DFT results

SiBr3Cl* decomposition to SiBr3* + Cl* on the Si termination of C49-TiSi2(021) in the a < c < b cell setting / r²SCAN+rVV10//rev-vdW-DF2 (remark: the same calculation in rev-vdW-DF2 missed its lab check) / activation energy from the adsorbed reactant 0.70 eV / ETS relative to the gas-phase reactant 0.26 eV